DFT results

Calculations on Gd,Ga-codoped polar orthorhombic (Pca2_1) Hf0.5Zr0.5O2 with Gd on 3.12% and Ga on 3.12% of the cation sites and compensating vacancies on 1.56% of the O sites (stress-free, one Hf15Zr15GdGaO63 SQS, monodomain, 1 = long axis, 3 = polarization direction with fluorite as the nonpolar reference) with DFT-PBEsol (remark: not checked against measurements) yield an elastic constant C44 of 74 GPa, an elastic constant C55 of 73 GPa and an elastic constant C66 of 111 GPa. Calculations on the product complex of the gas-phase ligand exchange Ti(N(CH3)2)4 + Si2H6 → TiH(N(CH3)2)3 + CH3N(CH3)SiH2SiH3 (total electron spin 0) with r2SCAN-D4//ωB97X-D3(BJ) (remark: not checked against measurements) yield an enthalpy at 298 K relative to the separated reactants of 28.1 kJ/mol. With rev-vdW-DF2, we obtain for cyclo[C(CH2CH3)CH2CH2CH2CH2CH]_ads → cyclo[C(CH2CH3)CH2CH2CH2CHCH]_ads + H_ads at the molybdenum (110) surface (remark: this method missed its lab check) an activation barrier from the adsorbed reactant of 0.18 eV and an energy of the transition state relative to the gas-phase reactant of -1.42 eV. Calculations on the gas-phase ion-pair formation e⁻ + Ti(MeCp)Br3 → TiBr3⁻ + MeCp⁺ + e⁻ with r2SCAN-D4//ωB97X-D3(BJ) (remark: not checked against measurements; a ground state's spin is unsure) yield a thermochemical threshold energy at 0 K of 9.04 eV. With DFT (r2SCAN), we obtain for an O atom (bonded to 2 In, 1 Ga and 1 Zn; 2.44 Å from the defect) at an O vacancy (charge 0; the missing O was bonded to 3 In; nearest metals In at 1.9 Å, In at 2.1 Å, In at 2.4 Å, Ga at 3.3 Å and Ga at 3.6 Å) in InGaZnO4 (amorphous, low density, 4.75 g/cm³) (remark: such values missed their lab check; a learned potential made the glass) a quadrupole coupling C_Q of ¹⁷O of 2.19 MHz and a field-gradient asymmetry η of 0.38. Calculations on an m-Hf0.5Zr0.5O2 (010) slab in vacuum (P21/c, 6 cation layers) (interleaved Hf and Zr planes, top and bottom surfaces each with 2 HF adsorbed per 27 Å² cell) with LDA on r2SCAN+rVV10 geometries (remark: not checked against measurements; sensitive to the arrangement of H) yield a magnitude of the difference between its faces' vacuum levels of 0.02 eV. Calculations on an Al atom (bonded to 6 O at 1.80 to 2.19 Å; 2.0 Å into the amorphous Al2O3 from the interface) in a stack of Al2O3 on gallium-terminated (001) GaAs with HSE06 ΔSCF (remark: atoms' shifts narrowly missed their lab check; one small model of the interface; the frozen core made Al's shifts 12% off in test molecules) yield a core-level Al 2p binding-energy shift (relative to the mean line inside the amorphous Al2O3) of -1.02 eV. Calculations on the reaction [C7H17NO2Si]H* + MoCl5 → [C7H17NO2Si]MoCl4* + HCl at a full inhibitor layer of (3-aminopropyl)triethoxysilane (bound by APTES + H* → SiC7H18NO2* + C2H6O; 1.4 per nm²), less one molecule per cell, on a-SiO2 with a surface OH coverage of 4.1 per nm² (simulation cell cross-section 1.45 nm²) with r2SCAN+rVV10 (remark: an unconfirmed saddle; one patch of a glass that a learned potential made; the slab has a lower form) yield a reacting H-Cl distance at the transition state of 1.41 Å, a reacting Mo-N distance at the transition state of 2.00 Å, a reacting N-H distance at the transition state of 1.54 Å and a reacting Mo-Cl distance at the transition state of 2.78 Å. Calculations on the gas-phase ion-pair formation e⁻ + GeMe3(CF3) → GeMe2(CF3)⁺ + CH3⁻ + e⁻ with B2GP-PLYP-D3(BJ)//ωB97X-D3(BJ) (remark: not checked against measurements) yield a thermochemical threshold energy at 0 K of 10.73 eV. With ωB97M-V//r2SCAN+rVV10, we obtain for HfCl4 adsorbed on a full inhibitor layer of 1,2-ethanedithiol (bound by ethanedithiol + NH2* → C2H5S2* + NH3; 3.4 per nm²) on amorphous Si3N4 with 4.3 NH2 and 4.3 NH per nm² (1.16 nm² cell) (remark: not checked against measurements; one patch of a glass that a learned potential made; the reference layer relaxed to a lower form; the slab has a lower form) a molecular adsorption energy (negative if bound) of -1.31 eV. With PBEsol + Boltzmann transport with a constant mean free path, we obtain for YAu in Cmcm (r2SCAN structure, axes a < c < b) (remark: the same calculation in r2SCAN missed its lab check; the mean Hall coefficient's sign depends on the scattering that is assumed) an ordinary weak-field Hall coefficient at 295 K (negative if electron-like) (field along a) of -3.18 ×10⁻¹⁰ m³/C, an ordinary weak-field Hall coefficient at 295 K (negative if electron-like) (field along b) of 0.105 ×10⁻¹⁰ m³/C, an ordinary weak-field Hall coefficient at 295 K (negative if electron-like) (field along c) of 1.94 ×10⁻¹⁰ m³/C and an ordinary weak-field Hall coefficient at 295 K (negative if electron-like) (averaged over directions) of -0.380 ×10⁻¹⁰ m³/C. With transition-state theory on r2SCAN+rVV10, we obtain for the reaction Ru(cymene)(chd) → C16H21Ru* + H* (by C-H scission; Ru(cymene)(chd) = (1,3-cyclohexadiene)(p-cymene)ruthenium) at a full inhibitor layer of acetylacetone (enol) (bound by Hacac → C5H7O2* + ½ H2; 2.5 per nm²) on bare Ru(0001) (1.57 nm² cell, gas at 10 Pa) (remark: not checked against measurements; the inhibitors move aside, over an unknown barrier; with estimated vibrations) a Arrhenius activation energy of the reaction from the adsorbed state (250 °C) of 1.75 eV, a log10 of the prefactor of the reaction from the adsorbed state in s⁻¹ (250 °C) of 12.3, a log10 of the rate constant of the reaction from the adsorbed state in s⁻¹ (250 °C) of -4.6 and a log10 of the reaction probability per collision (250 °C) of -14.5. With HSE06 on r2SCAN geometries, we obtain for a Ga atom (neighbours O at 1.83, 1.85 and 1.90 Å; nearest metal Ga at 3.10 Å; 1.89 Å from the defect) with the most spin in its sphere at an O vacancy (charge +1; the missing O was bonded to 3 Ga; nearest metals Ga at 1.9 Å, Ga at 1.9 Å, Ga at 2.1 Å, Ga at 3.5 Å and Ga at 3.6 Å) in a-InGaZnO (In:Ga:Zn = 1:3:2) (remark: a learned potential made the glass; this form is never the stable one in HSE06) a net s spin on the atom (in its PAW sphere) of 0.157 electrons, a net p spin on the atom (in its PAW sphere) of 0.128 electrons and a net d spin on the atom (in its PAW sphere) of 0.003 electrons. Calculations on randomly placed Al vacancies in Al2Y in Fd-3m (5.9 per 100 lattice sites, or 9% of the Al sites) with DFT-PBEsol yield a root-mean-square displacement of the atoms from their lattice sites of 0.04 Å and a largest principal strain against the perfect crystal at equal volume (in any cell, uncertain by up to 2 points) of 0.5 %. Calculations on HCOOH adsorbed on Si0.5Ge0.5(100)-(2×1), with one H on each dimer atom (coverage 0.82 per nm², intact) with HSE06-D3//r2SCAN+rVV10 (remark: not checked against measurements; one random arrangement of the alloy; at best metastable, as a reacted form is lower in r2SCAN+rVV10) yield an adsorption energy (negative if bound) of -0.33 eV. With DFT-PBEsol, we obtain for Sb segregated to a substitutional site at the Σ5 (210)[001] STGB in fcc Cu (Sb at one atom per 0.14 nm² of GB, loading along the GB normal at 0 K, no Poisson relaxation, 30-site bicrystal cell, narrowest dimension 3.6 Å, GB separation 12 Å, strain from clean bicrystal length L_0, σ > 0 in tension) (remark: not fully relaxed) a normal stress (at 21% strain) of 9.1 GPa.